First-principles data

gas-phase ion-pair formation e⁻ + Si(nPr)Cl3 → SiCl3⁻ + nPr⁺ (rearranged) + e⁻ by B2GP-PLYP-D3(BJ)//ωB97X-D3(BJ) (remark: not checked against measurements) → 0 K thermochemical threshold energy 8.18 eV
dissociative electron ionisation of an isolated BHBr2 molecule giving neutral BBr2, H⁺ and 2 outgoing electrons by ωB97M-V//ωB97X-D3(BJ) (remark: not checked against measurements) → 0 K thermochemical threshold energy 17.92 eV
dissociative electron capture by gaseous HfCl3(OSiH3) to give HfCl2(OSiH3) + Cl⁻ by B2GP-PLYP-D3(BJ)//ωB97X-D3(BJ) (remark: not checked against measurements) → 0 K thermochemical threshold energy 1.81 eV
gas-phase dissociative electron attachment e⁻ + Ni(iPr-amd) → Ni⁻ + iPr-amd, iPr-amd: N,N'-diisopropylacetamidinato by B2GP-PLYP-D3(BJ)//ωB97X-D3(BJ) (remark: not checked against measurements) → 0 K thermochemical threshold energy 2.45 eV